First-principles data

Zr4SiTe2 (space group I4/mcm) was studied in r2SCAN, where its average imaginary part of the interband relative permittivity (800–2500 nm) equals 27.

Rh5 Sc2 Si2 Ti1 (space group No. 127) was studied in r2SCAN, where its average imaginary part of the interband relative permittivity (800–2500 nm) equals 29.